Simulation summary

MnSn [P6/mmm, no. 191] by r2SCAN meta-GGA → density 7.18 g/cm3, formation energy with respect to competing phases 10 meV atom⁻¹, crystal binding energy relative to isolated atoms 3.29 eV atom⁻¹, density of states at the Fermi level 0.41 per eV per atom
Ba2GaGeP [P21/m] by r2SCAN meta-GGA → density 4.55 g/cm3, formation energy with respect to competing phases 34 meV atom⁻¹, crystal binding energy relative to isolated atoms 3.71 eV atom⁻¹
CdGeO3 [C2/c] by r2SCAN meta-GGA → density 5.94 g/cm3, formation energy with respect to competing phases 5 meV atom⁻¹, crystal binding energy relative to isolated atoms 4.33 eV atom⁻¹; vs experiment: density 5.7 g/cm³ (diopside type, direct density measurement)
wurtzite-stannite Cu2ZnSnS4 by r2SCAN meta-GGA → density 4.60 g/cm3, formation energy with respect to competing phases 11 meV atom⁻¹, crystal binding energy relative to isolated atoms 3.59 eV atom⁻¹; vs experiment: Cu2ZnSnS4 (tetragonal): density 4.55 g/cm³ (calculated from X-ray cell)
columbite-type NiV2O6 [Pbcn, no. 60] by r²SCAN+U → density 4.81 g/cm3, formation energy with respect to competing phases 7 meV atom⁻¹
Rb2Cu2ThS4 [C2/m, no. 12] by r2SCAN meta-GGA → density 4.97 g/cm3, formation energy with respect to competing phases 5 meV atom⁻¹, crystal binding energy relative to isolated atoms 4.43 eV atom⁻¹
La6Ga11TaO28 [C2, no. 5] by r2SCAN meta-GGA → density 6.13 g/cm3, formation energy with respect to competing phases 2 meV atom⁻¹, crystal binding energy relative to isolated atoms 5.84 eV atom⁻¹; vs experiment: La3Ta0.5Ga5.5O14 (alloy, langasite type, P321): density 6.12 g/cm³ (single crystal, 298 K)
Ta5Ge3 [I4/mcm, no. 140] by r2SCAN meta-GGA → density 14.15 g/cm3, formation energy with respect to competing phases 21 meV atom⁻¹, crystal binding energy relative to isolated atoms 6.82 eV atom⁻¹, density of states at the Fermi level 0.41 per eV per atom
Sc2Ru5AlSi2 [P4/mbm, no. 127] by r2SCAN meta-GGA → density 7.63 g/cm3, formation energy with respect to competing phases -7 meV atom⁻¹, crystal binding energy relative to isolated atoms 6.00 eV atom⁻¹, density of states at the Fermi level 0.60 per eV per atom
Pd8Ge3 [P-3, no. 147] by r2SCAN meta-GGA → density 10.74 g/cm3, formation energy with respect to competing phases 4 meV atom⁻¹, crystal binding energy relative to isolated atoms 4.50 eV atom⁻¹, density of states at the Fermi level 0.35 per eV per atom
Zr2TaC3 [I4/mmm] by DFT (PBEsol) → density 9.17 g/cm3, formation energy with respect to competing phases 27 meV atom⁻¹, density of states at the Fermi level 0.24 per eV per atom
Li2PbGeS4 [I-42m, no. 121] by optB86b-vdW → density 4.22 g/cm3, formation energy with respect to competing phases -17 meV atom⁻¹; vs experiment: density 4.244 g/cm³ (tetragonal, 173 K, calculated from X-ray cell)
In3PTe3 [Cm] by r2SCAN meta-GGA → density 5.40 g/cm3, formation energy with respect to competing phases 23 meV atom⁻¹, crystal binding energy relative to isolated atoms 2.90 eV atom⁻¹
ScZr4N4 [I4/m, no. 87] by r2SCAN meta-GGA → density 6.41 g/cm3, formation energy with respect to competing phases 45 meV atom⁻¹, crystal binding energy relative to isolated atoms 6.89 eV atom⁻¹, density of states at the Fermi level 0.37 per eV per atom
Hg2CdSe3 [Cc, no. 9] by r²SCAN+rVV10 → density 7.21 g/cm3, formation energy with respect to competing phases 20 meV atom⁻¹, crystal binding energy relative to isolated atoms 2.21 eV atom⁻¹, density of states at the Fermi level 0.00 per eV per atom
YHO [R-3m, no. 166] by vdW-DF3-opt2 → density 4.67 g/cm3, formation energy with respect to competing phases 19 meV atom⁻¹
K2Te [Fm-3m, no. 225] by r²SCAN+rVV10 → density 2.55 g/cm3, formation energy with respect to competing phases -160 meV atom⁻¹, crystal binding energy relative to isolated atoms 2.65 eV atom⁻¹; vs experiment: density 2.52 g/cm³ (fluorite, pycnometric), cohesive energy 2.52 eV per atom (heats of formation)
Sb16Te3 [R-3m] by r²SCAN+D4 → density 6.51 g/cm3, formation energy with respect to competing phases 5 meV atom⁻¹, density of states at the Fermi level 0.05 per eV per atom
Y2Ru2Ga [Immm, no. 71] by r2SCAN meta-GGA → density 7.47 g/cm3, formation energy with respect to competing phases 9 meV atom⁻¹, crystal binding energy relative to isolated atoms 5.24 eV atom⁻¹, density of states at the Fermi level 0.71 per eV per atom
Hf3Tc2Pd [P4/mmm, no. 123] by DFT (PBEsol) → density 13.55 g/cm3, formation energy with respect to competing phases -17 meV atom⁻¹, density of states at the Fermi level 0.33 per eV per atom
MgNi2Sn [Fm-3m, no. 225] by r2SCAN meta-GGA → density 7.58 g/cm3, formation energy with respect to competing phases 14 meV atom⁻¹, crystal binding energy relative to isolated atoms 3.80 eV atom⁻¹, density of states at the Fermi level 0.48 per eV per atom
MnCu48Sn15 [Fmm2, no. 42] by r2SCAN meta-GGA → density 9.09 g/cm3, formation energy with respect to competing phases 32 meV atom⁻¹, crystal binding energy relative to isolated atoms 3.71 eV atom⁻¹, density of states at the Fermi level 0.27 per eV per atom
CuInTeS [I212121, no. 24] by r2SCAN meta-GGA → density 5.50 g/cm3, formation energy with respect to competing phases 49 meV atom⁻¹, crystal binding energy relative to isolated atoms 3.33 eV atom⁻¹
Ca24CrRu5O36 [P-3, no. 147] by r2SCAN meta-GGA → density 4.17 g/cm3, formation energy with respect to competing phases 23 meV atom⁻¹, crystal binding energy relative to isolated atoms 5.57 eV atom⁻¹, density of states at the Fermi level 0.11 per eV per atom
NbP [I41md, no. 109] by r²SCAN+rVV10 → density 6.48 g/cm3, formation energy with respect to competing phases -166 meV atom⁻¹, crystal binding energy relative to isolated atoms 6.29 eV atom⁻¹, density of states at the Fermi level 0.05 per eV per atom; vs experiment: density 6.5 g/cm³ (tetragonal, 298 K)
Pd5GeSb [P4/mmm, no. 123] by r2SCAN meta-GGA → density 10.62 g/cm3, formation energy with respect to competing phases 17 meV atom⁻¹, crystal binding energy relative to isolated atoms 4.30 eV atom⁻¹, density of states at the Fermi level 0.38 per eV per atom
MgZnSi2As4 [I-4, no. 82] by r²SCAN+rVV10 → density 4.16 g/cm3, formation energy with respect to competing phases 14 meV atom⁻¹, crystal binding energy relative to isolated atoms 3.50 eV atom⁻¹
Ba8Sr7ZrO4(O2)14 [P1, no. 1] by r2SCAN meta-GGA → density 5.08 g/cm3, formation energy with respect to competing phases 100 meV atom⁻¹, crystal binding energy relative to isolated atoms 4.72 eV atom⁻¹
TlHo3Te2 [Immm, no. 71] by r²SCAN+rVV10 → density 9.27 g/cm3, formation energy with respect to competing phases -5 meV atom⁻¹, density of states at the Fermi level 0.22 per eV per atom
Zr4MnCu [I422, no. 97] by r2SCAN meta-GGA → density 6.81 g/cm3, formation energy with respect to competing phases 55 meV atom⁻¹, crystal binding energy relative to isolated atoms 5.03 eV atom⁻¹, density of states at the Fermi level 1.13 per eV per atom
AgC3O5N5 [P21/c, no. 14] by r2SCAN meta-GGA → density 2.73 g/cm3, formation energy with respect to competing phases 906 meV atom⁻¹, crystal binding energy relative to isolated atoms 4.39 eV atom⁻¹
D022 VAl3 [I4/mmm, no. 139] by r2SCAN meta-GGA → density 3.79 g/cm3, crystal binding energy relative to isolated atoms 4.20 eV atom⁻¹, density of states at the Fermi level 0.171 per eV per atom